We ran r2SCAN on HfTi2Ni3PdAs4 (Pm) and found that its n(Pd 4d) per atom summed over filled states is 9.1, its occupied Pd 4d band center relative to the Fermi level is -4.18 eV, its n(As 4s) per atom summed over filled states is 1.6, its occupied As 4s band center relative to the Fermi level is -12.32 eV, its n(As 4p) per atom summed over filled states is 3.8 and its occupied As 4p band center relative to the Fermi level is -4.50 eV.